First-principles data

formula; space group; functional; result
C₁₄H₁₄O₂; P1̄; r2SCAN+rVV10; "electron density of states mass 3.7 m_e; effective density of conduction states at 300 K 1.8e+20 per cm³; distance to the next conduction band 0.14 eV; hole mass 5.8 m_e; hole density of states mass 5.4 m_e; effective density of valence states at 300 K 3.1e+20 per cm³"
C8H12MgN2O8; P21/c; r2SCAN+rVV10; "electron density of states mass 5.3 m_e; effective density of conduction states at 300 K 3.1e+20 per cm³; distance to the next conduction band 0.06 eV; hole mass 3.1 m_e; hole density of states mass 3.4 m_e; effective density of valence states at 300 K 1.6e+20 per cm³"
cesium chromium plutonium oxide (Cs₂CrPu₃O₁₂); R3̄m; r2SCAN; "electron density of states mass 2.4 m_e; effective density of conduction states at 300 K 9.1e+19 per cm³; distance to the next conduction band of its spin 0.06 eV; distance to the conduction bottom of the other spin 0.68 eV; hole mass 3.7 m_e; hole density of states mass 3.0 m_e"
rubidium thallium oxide (Rb₃TlO₃); C2/m; r2SCAN; "electron density of states mass 0.48 m_e; effective density of conduction states at 300 K 8.4e+18 per cm³; distance to the next conduction band 1.70 eV; hole mass 8.4 m_e; hole density of states mass 13 m_e; effective density of valence states at 300 K 1.1e+21 per cm³"
alpha-Cl₉Cs₃Sb₂; P3̄m1; r2SCAN+rVV10; "electron density of states mass 2.6 m_e; effective density of conduction states at 300 K 1e+20 per cm³; distance to the next conduction band 0.00 eV; hole mass 0.91 m_e; hole density of states mass 1.1 m_e; effective density of valence states at 300 K 2.7e+19 per cm³"
zinc tin selenide (Zn₂SnSe₄); I4̄; r2SCAN+rVV10; "electron density of states mass 0.16 m_e; effective density of conduction states at 300 K 1.6e+18 per cm³; distance to the next conduction band 1.48 eV; hole mass 0.60 m_e; hole density of states mass 1.5 m_e; effective density of valence states at 300 K 4.7e+19 per cm³"
cesium platinum arsenide (Cs₄PtAs₂); R3̄m; r2SCAN+rVV10; "electron density of states mass 1.9 m_e; effective density of conduction states at 300 K 6.5e+19 per cm³; distance to the next conduction band of its spin 0.13 eV; hole mass 4.4 m_e; hole density of states mass 5.0 m_e; effective density of valence states at 300 K 2.8e+20 per cm³"
magnesium manganese hydride (Mg₃MnH₇); P6₃/mmc; r2SCAN; "electron density of states mass 3.1 m_e; effective density of conduction states at 300 K 1.3e+20 per cm³; distance to the next conduction band 0.42 eV; hole mass 5.8 m_e; hole density of states mass 12 m_e; effective density of valence states at 300 K 1e+21 per cm³"
potassium neptunium plutonium sulfide (K₄NpPu₃S₈); R3̄m; r2SCAN+rVV10; "electron density of states mass 14 m_e; effective density of conduction states at 300 K 1.3e+21 per cm³; distance to the next conduction band of its spin 0.00 eV; distance to the conduction bottom of the other spin 0.88 eV; hole mass 1.8 m_e; hole density of states mass 1.6 m_e"
BO₅PPb; P3₁21; r2SCAN; "electron density of states mass 1.8 m_e; effective density of conduction states at 300 K 5.8e+19 per cm³; distance to the next conduction band 0.33 eV; hole mass 2.2 m_e; hole density of states mass 7.8 m_e; effective density of valence states at 300 K 5.5e+20 per cm³"
indium vanadium oxide (In₂VO₅); Pna2₁; r2SCAN+U; "electron density of states mass 3.7 m_e; effective density of conduction states at 300 K 1.8e+20 per cm³; distance to the next conduction band of its spin 0.00 eV; distance to the conduction bottom of the other spin 0.14 eV; hole mass 5.3 m_e; hole density of states mass 4.4 m_e"
C₂₂H₄₀N₁₀O₈; P1̄; r2SCAN+rVV10; "electron density of states mass 7.5 m_e; effective density of conduction states at 300 K 5.2e+20 per cm³; distance to the next conduction band 0.00 eV; hole mass 33 m_e; hole density of states mass 17 m_e; effective density of valence states at 300 K 1.8e+21 per cm³"
Ba3MnTa2O9; P-3m1; r2SCAN+U; "electron density of states mass 1.1 m_e; effective density of conduction states at 300 K 2.9e+19 per cm³; distance to the next conduction band of its spin 0.09 eV; hole mass 2.1 m_e; hole density of states mass 6.8 m_e; effective density of valence states at 300 K 4.4e+20 per cm³"
magnesium uranium molybdenum oxide (Mg₂UMoO₆); R3; r2SCAN+U; "electron density of states mass 5.8 m_e; effective density of conduction states at 300 K 3.5e+20 per cm³; distance to the next conduction band of its spin 0.04 eV; distance to the conduction bottom of the other spin 0.26 eV; hole mass 7.3 m_e; hole density of states mass 13 m_e"
intermetallic Ca₂AuBi; Fm3̄m; r2SCAN+rVV10; "electron density of states mass 0.57 m_e; effective density of conduction states at 300 K 1.1e+19 per cm³; distance to the next conduction band 0.19 eV; hole mass 0.088 m_e; hole density of states mass 0.32 m_e; effective density of valence states at 300 K 4.5e+18 per cm³"
samarium cobalt hydride (SmCoH₆); R3̄m; r2SCAN; "electron density of states mass 2.2 m_e; effective density of conduction states at 300 K 8.4e+19 per cm³; distance to the next conduction band 2.61 eV; hole mass 5.0 m_e; hole density of states mass 11 m_e; effective density of valence states at 300 K 9.5e+20 per cm³"